Calculated properties

We ran RPBE//r²SCAN+rVV10 on the etch step (*N)3Si(NH2) + HF(g) → (*N)3SiF + NH3(g) (HF replacing NH2) on NH₂/NH-terminated a-Si₃N₄ (4.3 NH₂ nm⁻², 4.3 NH nm⁻²) (initial coordination shell of the reacting Si: 4 N at 1.72, 1.75, 1.77 and 1.77 Å, scissile bond 1.72 Å, supercell area 1.16 nm²) (remark: not checked against measurements; one patch of a glass that a learned potential made; one site of one small amorphous model; the surface is metastable, as it has a lower form) and found that its binding energy of the reactant to the surface (negative if bound) is -0.65 eV.
We ran ωB97M-V//ωB97X-D3(BJ) on the gas-phase dissociation TaF5(NHMe2) → TaF5 + HNMe2 (remark: not checked against measurements) and found that its BDE at 0 K is 1.54 eV.